DFT results

According to harmonic transition-state theory on optB88-vdW//rev-vdW-DF2, the elementary step MoBr2* + * → MoBr* + Br* on Mo(110) (remark: the same calculation in rev-vdW-DF2 missed its lab check on barriers; the barrier may be too low, as DFT didn't follow the whole path) has a log10 of the forward rate constant in s⁻¹ (200 °C) of 9.4, a log10 of the forward rate constant in s⁻¹ (300 °C) of 9.9, a log10 of the forward rate constant in s⁻¹ (400 °C) of 10.3 and a log10 of the backward rate constant in s⁻¹ (300 °C, per site at unit coverages) of 9.5.

According to harmonic transition-state theory on RPBE//rev-vdW-DF2, the elementary step CHCH2CHC* + * → CCH2CHC* + H* on Ru(0001) has a log10 of the forward rate constant in s⁻¹ (200 °C) of 11.5, a log10 of the forward rate constant in s⁻¹ (300 °C) of 11.8, a log10 of the forward rate constant in s⁻¹ (400 °C) of 12.1 and a log10 of the backward rate constant in s⁻¹ (300 °C, per site at unit coverages) of 7.6.